compound, symmetry, system, theory, remark, binding energy of the solute–vacancy pair (positive values mean binding) [eV]
tetragonal Ti2CN, "I41/amd, tetragonal", "Re diffusion via vacancies, ordered compound, not a random alloy, X_Ti–V_Ti pair (X = migrating atom)", optB86b-vdW on r2SCAN geometries, not checked against measurements, 0.50